Simulation summary

[r²SCAN+SOC] TaRuCu2 (space group I4/mmm), (100) surface, slab thickness = 9.1 Å: vacuum work function = 4.52 eV